DFT results

[HSE06] TaZrSrBaO6 [P4/nmm, #129] (remark: doubtful: it includes the strain energy of another functional's geometry): energy difference ΔE with respect to the F-43m ordered configuration = -3.796 meV/atom
[LDA] Heusler MnCo2Si [Fm-3m]: density of states within about 0.2 eV of the Fermi energy = 0.347 states/eV per atom, Fermi-surface average of vF = 4.602 10⁵ m/s, spin polarization near the Fermi level = 63.58 %, maximum site-projected spin moment = 2.751 Bohr magnetons [expt.: ordered moment = 3.57 μB (Heusler, for Mn)]
[LDA] Cd3HgSe4 [R3m]: elastic stiffness coefficient c44 = 10.93 GPa, Poisson's ratio from the Hill-averaged bulk and shear moduli = 0.403, longitudinal acoustic velocity (polycrystalline average) = 3.555 km s⁻¹, polycrystalline shear wave velocity = 1.433 km s⁻¹, θD from the mean sound velocity = 160.8 K
[PBEsol] Mn2Ni4PtPd [Pmmm], +0.75% biaxial strain in the (001) plane: magnetic moment per atom = 1.17 μ_B/atom
[PET-MAD-S 1.6 (machine-learned potential)] Ag2LiPt5 [I4/mmm, #139], under biaxial strain of -3% in the (001) plane: V/N = 14.9 Å^3/atom
[mBEEF] Sc4Pb2BaO9 [R-3m, #166]: V/N = 14.4 Å^3/atom
[PBEsol] CoPt3 [I4/mmm]: uniaxial magnetocrystalline anisotropy constant Ku (positive for easy axis) = 8.422 MJ/m³, μ_orb of the most magnetic element = 0.015 Bohr magnetons, Poisson's ratio from the Hill-averaged bulk and shear moduli = 0.329, longitudinal acoustic velocity (polycrystalline average) = 4.609 km s⁻¹, polycrystalline shear wave velocity = 2.329 km s⁻¹, θD from the mean sound velocity = 322.2 K [expt.: CoPt3 (phase not stated): magnetic anisotropy constant = 0.38 MJ/m³ (uniaxial perpendicular Ku, polycrystalline MBE film grown on silica at 300 C)]
[GW (G0W0 from PBE)] cubic perovskite barium titanate, +1.5% shear deformation between [001] and [110]: theoretical smallest valence-to-conduction band gap at the same k-point = 3.104 eV [expt.: unstrained BaTiO3 (Pm-3m): band gap = 3.41 eV (thermal gap from high-temperature equilibrium conductivity (above 600 C), conductivity minimum vs PO2)]
[r2SCAN] ordered Hf0.5Zr0.5O2 [P-4m2, #115], under biaxial strain of +2.4% in the (001) plane (remark: doubtful): direction-averaged hole mass mh (harmonic mean) = 1.373 mₑ
[r2SCAN] yttrium orthovanadate [I4_1/amd, #141], +2% biaxial strain parallel to (100), zero out-of-plane strain (remark: doubtful: two programs disagree under PBEsol): energy relative to the unstrained structure = 10.97 meV/atom
[mBEEF] FeRuBi2O6 [P4/mmm, #123]: magnetic moment per atom = 0.62 μ_B/atom
[revTPSS] TiSi3O8 [P2/m, #10], +1.5% biaxial strain parallel to (001), zero out-of-plane strain: conduction-band effective mass = 1.07 mₑ